Calculated properties

Formula	Case	Method	Bond angle ∠(N–Co–N) [degrees]
gaseous Co(CO)2(NO)(NMe3)	name: dicarbonyl(nitrosyl)(trimethylamine)cobalt	ωB97X-D3(BJ)	110